We ran optB88-vdW on rev-vdW-DF2 geometries on an ordered monolayer of the carboxylic acid C19H38O2 (R-COOH → RCOO* + H*, R = octadecyl, H* on a surface anion) on adsorbate-free RuO₂(110) (areal density 3.4 nm⁻², 2-molecule supercell) (remark: not checked against measurements; r2SCAN+rVV10's magnetism here may be an artefact; noisy by about 0.05 eV) and found that its Φ_bare is 5.76 eV.